First-principles data

Crystal; Symmetry; Theory; Volume [Å³/atom]
CaVO₃; Cmcm; DFT-r2SCAN; 17